reaction H2O* + F* → HF* + OH* on the Cu(111) surface; RPBE//rev-vdW-DF2 (remark: a lower minimum lies just before the saddle; the top lies below the separated reactants or products); activation barrier with respect to the separately adsorbed reactants: 0.19 eV
reaction CH2CH(CH2)O* + O* → CH2CH(CH)O* + OH* on the Ir(111) surface; harmonic transition-state theory on rev-vdW-DF2 (remark: this method missed its lab check on barriers); log10 of the forward rate coefficient in s⁻¹ per surface site at 200 °C, for unit coverages of the reactants: 0.7; log10 of the forward rate coefficient in s⁻¹ per surface site at 300 °C, for unit coverages of the reactants: 2.9; log10 of the forward rate coefficient in s⁻¹ per surface site at 400 °C, for unit coverages of the reactants: 4.4; base-10 logarithm of the per-site reverse rate constant in s⁻¹ at 300 °C and unit coverages: 8.6
substitutional P at the Ir site 0.8 Å below the Si-terminated IrSi(011) surface, axes b < a < c, P relaxes off the site; BEEF-vdW on rescaled rev-vdW-DF2 geometries (remark: the same calculation in rev-vdW-DF2 missed its lab check on pure metals; metastable, as the impurity lies lower away from the site; reference state: a whole plane shifted sideways, so it may depend on the slab's size); segregation energy ΔE_seg referenced to a like site 3.5 Å beneath the surface (negative values favour this site): -0.79 eV
4H-SiC(0001) surface with each outermost Si atom capped by a single H, reaction Si-H* + MoOCl4 → Si-MoOCl3* + HCl, 0.98 nm² cell; r2SCAN+rVV10 (remark: on the hexagonally stacked one of this polytype's two terraces); d_TS(H–Cl) of the bond formed in the reaction: 1.52 Å; d_TS(Mo–Si) of the bond formed in the reaction: 3.68 Å; d_TS(Si–H) of the bond cleaved in the reaction: 2.23 Å; lower bound on the magnitude of the imaginary vibrational frequency at the transition state: 572 1/cm
CH2CHC(O)CCHC(ads) → CHCHC(O)CCHC(ads) + H(ads) on the Mo(110) surface; r2SCAN+rVV10//rev-vdW-DF2 (remark: the same calculation in rev-vdW-DF2 missed its lab check); activation energy from the adsorbed reactant: 0.52 eV
monoclinic gallium oxide, antimony atom occupying a gallium lattice site, charge +2, on the Ga site with 6 O at 1.94 to 2.07 Å, atom: O with 3 Ga at 1.93 to 2.19 Å and 1 Sb at 2.02 Å, 2.0 Å from the defect; r²SCAN; ground-state partial charge on oxygen from Bader analysis: -1.30 e; O Bader charge variation ΔQ with respect to the perfect lattice: 0.01 e
formation of solid ruthenium from RuO4(g) and 4 CO(g) with release of 4 CO2(g); optB88-vdW//rev-vdW-DF2 (remark: this method missed its lab check, putting depositions too far uphill); reaction energy (electronic): -9.13 eV; Δ_rG at 200 °C, p_i = 1 bar for every gas: -7.86 eV; Δ_rG at 300 °C, p_i = 1 bar for every gas: -7.65 eV; Δ_rG at 400 °C, p_i = 1 bar for every gas: -7.44 eV
amorphous SiO2 with 4.1 OH per nm², bis(acetylacetonato)dicarbonylruthenium adsorbed on a full inhibitor layer of (dimethylamino)trimethylsilane (bound by SiMe3(NMe2) + H* → SiC3H9* + C2H7N; 2.8 per nm²), less one molecule per cell,, 1.45 nm² cell; r2SCAN+rVV10 (remark: not checked against measurements; crowded by its periodic images; one patch of a glass that a learned potential made; the slab has a lower form); molecular E_ads, negative for exothermic adsorption: -0.73 eV
chlorinated monoclinic HfO2(-111) surface at a Cl coverage of 9.2 nm⁻², reaction Hf* + 4 Cl* + 3 CH3OH(g) → Hf vacancy + HfCl(OCH3)3(g) + 3 HCl(g) at a top Hf atom (originally bonded to 4 O and 3 Cl), 1.31 nm² cell; HSE06-D3(BJ)//r2SCAN+rVV10 (remark: r2SCAN+rVV10 missed its lab check on which materials etch; includes the strain of a crowded layer; may include a rearrangement of the surface); overall reaction energy, normalised to the number of atoms removed: 2.56 eV
slab model of the tetragonal ZrO2 (110) surface (P42/nmc, free-standing, 6 cation layers), indexed on a 3.6 × 3.6 × 5.2 Å cell, with 1 HF taken up on each face per 26 Å² cell; PBEsol on r2SCAN+rVV10 geometries (remark: not checked against measurements; it may have no barrier to the lower form; only metastable); surface energy per unit area (mean of both faces, relative to the crystal and free HF at 0 K): 0.50 J/m2; ΔE vs. bulk m-phase (P21/c) and free HF at 0 K: 216.4 meV per cation; E_ads per HF on the clean slab (negative if exothermic): -2.186 eV
reaction Mo(N(CH3)2)4(NH3)* → Mo(HN(CH3)2)(N(CH3)2)3(NH2)* on Mo/N-terminated β-Mo2N(001); r2SCAN+rVV10//rev-vdW-DF2 (remark: this method puts whole depositions too far uphill; may include the slab's own magnetism); reaction energy for separately adsorbed reactants and products: -1.17 eV
heavily bromine-doped β-Ga2O3 (C2/m) with dopants occupying 5.56% of the oxygen sites (3.2×10²¹ atoms/cm³), periodic array of neutral dopants, site beside 3 Ga (1 of them tetrahedral), at the undoped r2SCAN lattice, no spin-orbit coupling; HSE06 on r2SCAN geometries (remark: not checked against measurements; forms that distort the whole host were lower); energy of the lowest VBM-derived level in the doped crystal relative to the undoped VBM: -0.352 eV; spectral weight carried by the lowest component of the split valence band maximum: 21 %; valence band edge shift due to doping (second split component from the bottom): -0.277 eV; spectral weight (SW) of the second lowest of the levels split from the top of the valence band: 11 %; shift on doping of the third-lowest level into which the valence band edge splits: 0.381 eV; spectral weight of the third-lowest level into which the valence band edge splits: 54 %
amorphous Si3N4 with NH2 and NH surface densities of 4.3 and 4.3 nm⁻², respectively, Si atom (bonded to 4 F, and to N of the surface) of intact adsorbed SiF4, coverage 0.86 per nm²; HSE06 ΔSCF on r2SCAN+rVV10 geometries (remark: its lab check passed, but had no case like this; one small patch, and a learned potential made the glass; the surface is metastable, as it has a lower form; at best metastable, as a reacted form is lower); Si 2p3/2 binding energy (referenced to the vacuum level of the adsorbate-free surface, calibrated to one measured line): 108.29 eV; Si 2p3/2 core-level shift with respect to the substrate line: 3.02 eV
InP (F-43m) at 6.25% Se occupancy of the P site (1.2×10²¹ Se atoms per cm³), periodic array of neutral dopants, at the undoped r2SCAN+rVV10 lattice, no spin-orbit coupling; TASK on r2SCAN geometries (remark: not checked against measurements); Fermi level relative to the conduction band minimum in the rigid-band model of the undoped host with the same number of electrons: 0.859 eV; g(E_F) of the undoped host in the rigid-band model at equal electron concentration: 6e+21 per eV per cm³
La atom inserted into amorphous Ta2N, relaxed from the largest voids, mean over sites; r²SCAN (remark: a learned potential made the glass); q_Bader(La) at the lowest-barrier saddle point: 1.00 e; V_Bader(La) at the lowest-barrier saddle point: 19.5 Å3; on-site magnetic moment of lanthanum at the saddle point of the lowest-activation-energy hop: 0.0 μB; nearest-neighbor distance of La at the saddle point of the lowest-barrier hop: 2.44 Å
bixbyite indium oxide, sodium atom occupying an indium lattice site, on the 24d site with 6 O neighbours at a mean 2.19 Å; HSE06; minimum stable charge state: -2 e
a-InGaZnO4 obtained at a quenching rate of 270 K ps⁻¹, O atom (bonded to 1 In, 2 Ga and 1 Zn; 3.51 Å from the defect) at interstitial H (charge +1; as a hydroxyl; nearest metals Zn at 2.4 Å, Zn at 2.5 Å, Zn at 2.6 Å, Ga at 2.6 Å and In at 2.6 Å); HSE06 on r2SCAN geometries (remark: such values missed their lab check; a learned potential made the glass); ¹⁷O quadrupole coupling C_Q (eQV_zz/h): 2.02 MHz
the aqueous equilibrium [Zn(H2O)6]²⁺ + C8H4O4²⁻ ⇌ [Zn(C8H4O4)(H2O)5] + H2O, ligand, in any protonation state: phthalate; PBE0-D3(BJ)/SMD//B3LYP-D4 with 12 explicit outer waters (remark: the same calculation in ωB97M-V/SMD missed its lab check; the method's mean absolute error on like measurements is 2.2 log units); log K for binding at 25 °C: 4.8
a-InGaZnO (In:Ga:Zn = 1:3:6), O atom (neighbours Zn at 1.88 Å (which has 4 O), Zn at 1.97 Å (5 O), Zn at 2.01 Å (4 O), Ga at 2.15 Å (5 O); 3.74 Å from the defect) at interstitial H (charge -1; as H on metal; nearest metals Zn at 1.6 Å, Zn at 1.7 Å, Zn at 2.7 Å, Zn at 3.0 Å and Zn at 3.0 Å); r²SCAN (remark: not checked against measurements; a learned potential made the glass; usually not the lowest form at this charge; without the cell's charged background, about 0.2 eV higher per unit of positive charge; with the core hole its sign may differ); ΔE_B(O 1s, initial state) with respect to the pristine-film O average: -0.46 eV; O 1s binding energy shift without final-state effects, relative to the same atom in the absence of the defect: -0.52 eV
a 5-layer stack of WSe2 in AbA BcB CbC BcB CbC stacking, sites lettered from the bottom, anions in capitals; HSE06 on r2SCAN+rVV10 geometries (remark: not checked against measurements); electrostatic potential offset of layer 2 relative to layer 1 (averaged over each layer's atoms, layers labelled from the bottom): -36.3 mV; electrostatic potential offset of layer 3 relative to layer 2 (averaged over each layer's atoms, layers labelled from the bottom): -0.4 mV; electrostatic potential offset of layer 4 relative to layer 3 (averaged over each layer's atoms, layers labelled from the bottom): -0.2 mV; electrostatic potential offset of layer 5 relative to layer 4 (averaged over each layer's atoms, layers labelled from the bottom): -7.5 mV
the reaction H2O2* + Cl* → OOH* + HCl* on Rh(111); harmonic transition-state theory on rev-vdW-DF2 (remark: this method missed its lab check on barriers; a bond is so stretched that an adsorbate may be little more than its pieces; only an estimate, as no saddle converged); base-10 logarithm of the per-site reverse rate constant in s⁻¹ at 300 °C and unit coverages: 11.6
clean Si(100)-p(2×2) with buckled dimers, N atom (bonded to 2 H and C, and to Si of the surface) of intact adsorbed MeNH2, coverage 0.85 per nm²; r2SCAN on r2SCAN+rVV10 geometries; initial-state Bader charge of N (no core hole): -1.43 e; atoms-in-molecules (AIM) charge on N with the core vacancy present and its charge counted: -1.36 e; Bader electrons gained by the adsorbate upon core-hole creation (overestimates the charge transfer): 0.27
gas-phase BCl2(NH2) fragmenting into BCl(NH2) and atomic chlorine; PBE0-D3(BJ)//ωB97X-D3(BJ) (remark: not checked against measurements); D_0: 5.10 eV
reactant complex of the gas-phase ligand exchange Ti(N(CH3)2)4 + AlH3 → TiH(N(CH3)2)3 + AlH2(N(CH3)2), singlet; ωB97X-D3(BJ); length of the Ti–N bond that is cleaved in the reaction: 2.07 Å; Mayer bond order of the Ti–N bond broken in the reaction: 0.57; length of the Al–H bond that is cleaved in the reaction: 1.61 Å; Mayer bond order of the Al–H bond broken in the reaction: 0.88; Ti–H distance (bond formed in the reaction): 3.21 Å; Ti-H Mayer bond order (bond formed by the reaction): 0.07
gaseous Mo(OMe)⁻, quintet, anion of: methoxomolybdenum; ωB97X-D3(BJ); net Hirshfeld charge on the Mo atom: -0.55 e; charge on the MeO ligand from Hirshfeld population analysis: -0.45 e; Hirshfeld spin population ρ_spin(Mo): 3.87; methoxido ligand spin population from Hirshfeld analysis: 0.14
ZrO2 in the monoclinic P21/c phase, V substituting on 12.5% of cation sites and N on 6.25% of anion sites, stress-free, one quasi-random Zr28V4O60N4 cell; PBEsol (remark: not checked against measurements); ε_∞ (mean): 5.72
Al3Sc(111) slab with Al/Sc termination carrying adsorbed Al(CH3CH(CH2)CH3)2; rev-vdW-DF2; adsorbate net charge from Bader charge analysis: -0.05 e; work function shift on adsorption at 1 adsorbate per 1.16 nm²: -0.31 eV; highest harmonic vibrational frequency of the adsorbate: 2998 1/cm
WF5(OH) + HF = WF6(H2O) (aqueous); r2SCAN-D4/SMD//B3LYP-D4 with no outer waters (remark: not checked against measurements, and ωB97M-V/SMD's mean absolute error on binding constants is 8.1 log units); decimal logarithm of the equilibrium constant K at 25 °C: -2.6
a-InGaZnO (In:Ga:Zn = 1:3:2), O atom (bonded to 2 Ga and 1 Zn; 3.64 Å from the defect) at interstitial H (charge +1; as a hydroxyl; nearest metals Zn at 2.4 Å, Ga at 2.4 Å, In at 2.7 Å, Zn at 3.1 Å and In at 3.1 Å); LAK on r2SCAN geometries (remark: such values missed their lab check; a learned potential made the glass); ¹⁷O quadrupole coupling C_Q (eQV_zz/h): 5.21 MHz
zinc-blende InP in F-43m, Li on In's site, charge -2; PBEsol (partly with r2SCAN force constants) + T-matrix (remark: not checked against measurements; the defect's scattering is probably a little low; a weak resonance can come from the cell's size; the change in the bonds probably reaches beyond the atoms calculated); frequency of resonant phonon scattering: 2.8 THz
gaseous BiBr2; PBE0-D3(BJ); electric dipole moment: 3.13 D; HOMO energy level: -6.17 eV; calculated E_LUMO − E_HOMO: 2.78 eV; zero-point vibrational energy (ZPVE): 3.1 kJ mol⁻¹; S°_298: 339 J/(mol K); harmonic ν̃ of the most intense IR band: 221 1/cm
gaseous ZnCl2(NHMe2)⁺, doublet, in loosely held pieces, cation of: dichloro(dimethylamine)zinc; ωB97X-D3(BJ); net Hirshfeld charge on the Zn atom: 0.60 e; lowest Hirshfeld partial charge on any Cl atom: -0.25 e; max. Hirshfeld charge on one Cl atom: -0.23 e; Hirshfeld spin population ρ_spin(Zn): 0.00; Hirshfeld spin population per Cl atom: 0.00